DFT results

According to r2SCAN meta-GGA, Ni3HgSnS2 in R-3m has a rigidity modulus of 37 GPa and a Young's modulus E of 98 GPa.

At the r2SCAN+rVV10 level, UO3 in P212121 shows a rigidity modulus of 52 GPa and a Young's modulus E of 131 GPa.